TiSeS [P-3m1] / PBE+D3(BJ) / bulk modulus B0: 45 GPa
CaHg5 [P6/mmm] / GGA-PBEsol / V/N: 25 Å³/atom